With HSE06, we obtain for CaGa4 (I4/mmm) a calculated band gap E_g of 0.00 eV.
With WC, we obtain for Sc2InGaO6 (R-3) an electron effective mass of 0.46 m0.
With TM, we obtain for Ga replacing Zn (Ga_Zn) (site 4 of 4) in Cd3Zn4Te7 (R3m) (25% Ga substitution) a calculated gap between the highest occupied and lowest unoccupied levels of 0.000 eV.
With HSEsol, we obtain for Pd replacing Nb (Pd_Nb) in 1T-niobium(IV) sulfide (1 in every 9 substituted) an electronic density of states near the Fermi level (within about 0.4 eV) of 0.389 states/eV per atom.
Calculations on Cu12AlSn3 (P-6m2) with MGGAC yield an electronic density of states near the Fermi level (within about 0.4 eV) of 0.288 states/eV per atom.
With r2SCAN+SOC, we obtain for Pb replacing Sb (Pb_Sb) in Ba6PtSb2 (P31m) (1 in every 6 substituted) (remark: doubtful: it includes the strain energy of another functional's geometry) a ΔE_sub of 0.99 eV.
Calculations on a NiAgCu2(11-20) slab (R-3m) (film 6.6 angstroms in thickness) with vdW-DF3-opt2 yield an E_vac − E_F of 4.68 eV.
With HISS, we obtain for a PtPdTe4(110) slab (C2/m) (film 4.0 angstroms in thickness) (remark: doubtful: it includes the strain energy of another functional's geometry) a surface energy per unit area of 0.48 J m-2.
With HSE06, we obtain for Ti replacing Zr (Ti_Zr) (site 1 of 2) in Zr3Ta4C7 (C2/m) (1 in every 9 substituted) an electronic density of states near the Fermi level (within about 0.4 eV) of 0.216 states/eV per atom.
With HSE06, we obtain for In5As2Sb3 (R-3m) an electronic density of states near the Fermi level (within about 0.2 eV) of 0.472 states/eV per atom.
Calculations on Sr2La6LiMg3 (I4mm) with PET-OMat-S (machine-learned potential) yield a cell volume per atom of 35.8 Å³/atom.
With r2SCAN+D3(BJ), we obtain for a nanosheet of TaW4S8Se2 (Cm) (N = 2 layers) an energy of cleavage of 0.49 J m-2.
With r2SCAN, we obtain for O replacing P (O_P) (site 2 of 6) in WMo3P6As2 (Cm) (1 in every 18 substituted) a ΔE_sub of 0.45 eV.
Calculations on a Mn2AuC(11-20) slab (R-3m) (film 4.3 angstroms in thickness) with WC yield an electronic density of states near the Fermi level (within about 0.2 eV) of 0.679 states/eV per atom, a spin polarisation in the vicinity of the Fermi level of -6.33 % and a largest single-site spin moment (m_max) of 3.101 μB.
With optB88-vdW, we obtain for a TiTaO4(001) slab (P2/c) (film 10.0 angstroms in thickness) an electronic density of states near the Fermi level (within about 0.2 eV) of 0.522 states/eV per atom, a spin polarisation in the vicinity of the Fermi level of 56.96 % and a largest single-site spin moment (m_max) of 0.734 μB.
With TM, we obtain for a MgZnS2(110) slab (I-42d) (film 9.8 angstroms in thickness) an electron affinity χ of 3.19 eV.